Computed values

MoOBr4 [I4] by DFT-HSE06 → calculated minimum vertical gap between the valence and conduction bands 1.21 eV
Ruddlesden-Popper Ba2PbO4 by DFT-PBE → calculated minimum vertical gap between the valence and conduction bands 1.62 eV